First-principles data

Compound & Case & Method & Remark & Result \\
\hline
clean Mo(110) & etch step CHF3(g) → CHF2 (on 3 Mo) + F (on 3 Mo) (CHF3 breaking its C-F bond), 1.12 nm² surface cell & r2SCAN+rVV10 & - & Bader charge of the reacting Mo atom at the transition state 0.14 e; Bader charge of the reacting C atom at the transition state 1.54 e; Bader charge of the reacting F atom at the transition state -0.70 e \\
bare W(110) & reaction MoCl5 → MoCl4* + Cl* at a full inhibitor layer of tris(dimethylamino)(methyl)silane (bound by SiMe(NMe2)3 → SiC5H15N2* + C2H6N*; 1.3 per nm²), less one molecule per cell,, 1.48 nm² cell & r2SCAN+rVV10 & - & Bader charge of the reacting Mo atom at the transition state 0.99 e; Bader charge of the reacting Cl atom at the transition state -0.63 e \\
amorphous SiO$_{2}$ surface with an OH density of 4.1 nm⁻² & reaction O-H* + MoOCl4 → O-MoOCl3* + HCl at a full inhibitor layer of bis(dimethylamino)dimethylsilane (bound by SiMe2(NMe2)2 + H* → SiC4H12N* + C2H7N; 2.1 per nm²), 1.45 nm² supercell & r2SCAN+rVV10 & one patch of a glass that a learned potential made; the slab has a lower form & Bader charge of the reacting Mo atom at the transition state 2.37 e; Bader charge of the reacting Cl atom at the transition state -0.62 e \\